Computed values

crystal & theory & remark & ΔE$_{rxn}$ (species adsorbed separately) [eV] \\
\hline
elementary step SiH$_2$SiH$_2$_ads → 2 SiH$_2$_ads at the Si-terminated tetragonal WSi$_2$(112) surface & optB88-vdW//rev-vdW-DF2 & not checked against measurements & -0.04 \\